First-principles data

* WRh3 (space group P6_3/mmc): r2SCAN average DOS within approximately ±0.4 eV of the Fermi level 0.683 states/eV per atom